crystal & case & method & on-site IFC along the stiffest principal axis (rest of the lattice fixed) [eV/Å²] & second-largest eigenvalue of the single-atom Hessian (all other atoms frozen) [eV/Å²] & lowest eigenvalue of the single-atom Hessian (all other atoms frozen) [eV/Å²] & EZP(H) − EZP(D) in the harmonic approximation [meV] \\
\hline
3C-carborundum & carbon-hydrogen pair (C_Si–Hᵢ), 3C polytype, charge 0, C3v symmetry, atom: the defect's H, with 1 C as neighbours & r²SCAN & 28.2 & 3.12 & 3.12 & 81 \\